Simulation summary

| Formula | Symmetry | Case | Functional | Remark | Result |
|---|---|---|---|---|---|
| CH2NH2(ads) → CHNH2(ads) + H(ads) on RuAl(110) with mixed Al/Ru termination | - | - | optB88-vdW//rev-vdW-DF2 | the same calculation in rev-vdW-DF2 missed its lab check | barrier height from the adsorbed reactant to the transition state 0.41 eV |
| amorphous MgSiO3 | - | reaction Mg-O + NH3 → Mg-NH2 + H-O of one molecule with one Mg-O bond, lowest found in a search over such bonds | r2SCAN+rVV10 | barely checked against measurements; a learned potential made the glass; probably about 0.2 eV too low, to judge by coupled cluster on molecules; the search is unsure in glasses with a metal; the attacked bond doesn't fully break | ΔE‡ (relative to the separated gas molecule and glass) -0.02 eV |
| rocksalt magnesia | - | Sc on the Mg site next to interstitial H, charge 0, atom: Sc with 1 H at 1.72 Å and 6 O at 2.17 to 2.19 Å, part of the defect | r2SCAN | - | net Bader charge on Sc in the ground state 1.92 e |
| an adatom of Br on free-standing monolayer 2H-MoTe2 | - | - | r2SCAN+rVV10 | not checked against measurements | binding energy of the free neutral atom to the sheet (positive if bound) 1.17 eV |
| bare Ir(111) substrate | - | ordered monolayer of the phosphonic acid C18H39O3P (R-PO(OH)2 → RPO3* + H2, R = octadecyl), surface density 5.24 molecules per nm², 1 in each cell | r2SCAN+rVV10 on rev-vdW-DF2 geometries | not checked against measurements | bare-substrate work function 5.64 eV |
| beta-Ga2O3 | C2/m | In on Ga's site next to a vacancy of O, charge +1, spin 1/2, on the Ga site with 4 O at a mean 1.84 Å and the O site with 3 Ga at a mean 1.91 Å, about Cs symmetry, nucleus: O with 3 Ga at 1.85 to 1.90 Å, 3.37 Å from the atom with the most spin, mean of 2 alike | DD-PBE0 on HSE06 geometries | this charge is never the stable one | isotropic part of the ¹⁷O hyperfine tensor -17.3 MHz; ¹⁷O anisotropic hfi parameter (A∥ − a)/2 -3.08 MHz; oxygen-17 quadrupole coupling constant (QCC) 6.95 MHz; Voronoi spin population of the atom 0.024 electrons |
| Mo dopant at the coincident-lattice interphase boundary between Cu(111) and body-centred cubic Ta(110) | - | 0.78 nm² of interface per solute atom, supercell with 14:10 surface cells, rotation angle 10.2°, in-plane strains in Ta of 3.1% and -2.7% | r2SCAN | this method missed its lab check; an idealized interface, with no sites tried inside the Ta; the conductor would break within itself first | effect of solute on work of separation, per solute atom, Rice-Wang (positive = cohesion-enhancing, negative = embrittling), Cu-side fracture surface carrying the solute 1.07 eV; ΔW_sep (solute on the Cu fracture surface) 0.22 J/m2 |
| formation of [Ge(HPO4)(H2PO4)(OH)3(H2O)]²⁻ from [Ge(HPO4)(OH)4]²⁻ and H3PO4 in aqueous solution | - | ligand, in any protonation state: phosphate | r2SCAN-D4/SMD//B3LYP-D4 with no outer waters | not checked against measurements, and ωB97M-V/SMD's mean absolute error on binding constants is 9.3 log units | log K_eq at 25 °C 8.6 |